First-principles data

Cr₄PdAlS₈ (space group F4̄3m), up-up-down-down magnetic structure; hybrid DFT (HSE06); largest local spin magnetic moment μ_spin 2.938 Bohr magnetons
NbV3Mo2Si2 (space group Pmm2), +1% uniaxial strain along [010]; MACE-MPA-0 (machine-learned potential); E_strained − E_unstrained 1.488 meV per atom; uniaxial normal stress (compression negative) 3.278 GPa
Mn₅Ni (space group P6̄2m); MEAM (force field); shear modulus (VRH average) 44.87 GPa; Young's modulus (Voigt–Reuss–Hill average) 121.7 GPa; single-crystal elastic constant C11 205.5 GPa; single-crystal elastic constant C12 114.3 GPa; single-crystal elastic constant C13 101.6 GPa; single-crystal elastic constant C33 219.8 GPa
Gd2B3C2 (space group Cmmm); r²SCAN+SOC; total magnetic moment per atom 2.0 Bohr magnetons per atom
Ge₃Si₃C₂ (space group Pm); hybrid DFT (HSE06); calculated electronic band gap 0.0 eV
CuCoSnTe₄ (space group Imma); PET-OMat-S (machine-learned potential); average volume per atom 27 Å³/atom
SrCaMgGa₇ (space group P4̄m2); PET-OMat-S (machine-learned potential); formation energy from the elements -0.4 eV/atom
LuNiGa₂ (space group Cmcm); AM05; average volume per atom 16 Å³/atom